the Ag impurity in a Σ5(001) twist boundary of FCC Ir (taking the place of iridium atoms, 2.71 solute atoms per square nanometre) was studied in LAK + Landauer transport (remark: the same calculation in r2SCAN missed its lab check on pure metals' clean boundaries; may not be converged), where its change in specific resistance relative to the clean grain boundary equals 0.183 fΩ m², its areal resistance equals 0.806 fΩ m², its 1 − T̄ (T̄ = mean electron transmission probability) equals 61.6 % and its ballistic Landauer conductance per unit area equals 0.7642 ×10¹⁵ S/m².